a mean-field microkinetic model on RPBE//rev-vdW-DF2 (worse than guessing on published processes) run on thermal ALD of Ir on Ir(111) from IrF6, then HCHO, doses: 10 Pa for 2 s then 100 Pa for 10 s, with 5 s purges (remark: this model missed its lab check; no growth of Ir; that may be false, as this functional puts deposition too far uphill) finished: net growth per cycle (GPC) of Ir at 100 °C = 0.00 atoms/nm², net growth per cycle (GPC) of Ir at 200 °C = 0.00 atoms/nm², net growth per cycle (GPC) of Ir at 300 °C = -0.041 atoms/nm²
a mean-field microkinetic model on r²SCAN+rVV10//rev-vdW-DF2 (worse than guessing on published processes) run on thermal ALD of IrSi on Si-terminated IrSi(011) (b < a < c setting) using sequential Ir(CH2CHCH2)3, SiH4 and H2 pulses, doses: 10 Pa for 2 s then 100 Pa for 10 s then 100 Pa for 10 s, with 5 s purges (remark: this model missed its lab check; growth from the precursor alone may be false; the model has no sink for the precursor's carbon, so any that stays limits growth; no growth of IrSi, with solid SiC favoured; that may be false, as this functional puts deposition too far uphill) finished: net growth per cycle (GPC) of Ir at 200 °C = 0.00 atoms/nm², net growth per cycle (GPC) of Si at 200 °C = 0.00 atoms/nm²